DFT results

The point defect Co_Cu in Cu2 Ti1 (Fd-3m, #227) (1 in every 16 substituted) was studied in DFT-PBEsol (remark: doubtful), where its density of states within about 0.4 eV of the Fermi level equals 1.113 states/eV per atom, its spin polarisation near the Fermi level equals 30.70 %, its net spin moment of the cell equals 11.13 μB and its largest spin moment on one atom equals 1.055 μB.

Fe2 Ni6 Pt1 (C2/m, #12) was studied in DFT-PBEsol, where its density of states within about 0.4 eV of the Fermi level equals 1.071 states/eV per atom, its spin polarisation near the Fermi level equals -50.06 % and its largest spin moment on one atom equals 2.783 μB.

C1 Hf1 N1 Zr1 (I-4m2, #119) was studied in r²SCAN+SOC, where its density of states within about 0.4 eV of the Fermi level equals 0.230 states/eV per atom.

Within DFT-r2SCAN, Co2 Mg1 Zr1 (Fm-3m, #225) is found to have a density of states within about 0.4 eV of the Fermi level of 0.429 states/eV per atom.